formula & system & method & remark & spin population summed over all H atoms [electrons] & spin population summed over all N atoms [electrons] & spin population summed over all O atoms [electrons] & spin population summed over all P atoms [electrons] & spin population summed over all Si atoms [electrons] \\
\hline
sinoite (disilicon dinitride oxide) & hydrogen interstitial defect adjacent to a phosphorus dopant on a silicon site (H$_{i}$–P$_{Si}$), q = -1, S = 1/2, approximately C1 symmetry & PBEsol on HSE06 geometries & this charge is never the stable one & 0.00 & 0.22 & 0.09 & 0.63 & 0.05 \\